DFT results

AgCuSn [I4/mmm], (001) surface, 6.3 Å film / r²SCAN / surface energy: 0.46 J/m²
Ni3Sn (100) surface [Pmmn], 8.5 Å thick film / GGA-PBE / surface energy: 1.38 J/m²
ordered ZnS0.5Se0.25Te0.25 (010) surface [Cm], 4.0 Å thick film / PET-MAD-S 1.6+D3(BJ) (machine-learned potential) / surface energy: 0.47 J/m²
Al2CS (11-20) surface [R-3m], 4.8 Å thick film / GGA-PBEsol (remark: doubtful: it includes the strain energy of another functional's geometry) / surface energy: 1.78 J/m²
4H-Ag [P63/mmc], (0001) surface, 11.7 Å film / GGA-PBEsol / surface energy: 1.00 J/m²; vs experiment: Ag (Fm-3m): mean surface energy = 1.14 J/m² (crystal-vapor)
MgCuAl2 (001) surface [Cmcm], 14.2 Å thick film / PET-OMat-S (machine-learned potential) / surface energy: 1.35 J/m²
delta-WN (11-20) surface, 8.5 Å thick film / rev-vdW-DF2 (remark: doubtful: it includes the strain energy of another functional's geometry) / surface energy: 2.08 J/m²
ZnSiP2 (11-20) surface [P3m1], 7.5 Å thick film / MS2 (remark: doubtful: it includes the strain energy of another functional's geometry) / surface energy: 0.57 J/m²
MoCo2B4 (001) surface [Immm], 6.2 Å thick film / GGA-PBEsol / surface energy: 2.72 J/m²
Ni3Sn2Sb2 (001) surface [C2/m], 15.3 Å thick film / vdW-DF-cx (remark: doubtful: it includes the strain energy of another functional's geometry) / surface energy: 1.09 J/m²
strontianite (SrCO3) [Pnma], (010) surface, 10.3 Å film / SevenNet-0 (machine-learned potential) / surface energy: 0.80 J/m²
WAlN2 (11-20) surface [P3m1], 4.5 Å thick film / GGA-PBE / surface energy: 1.51 J/m²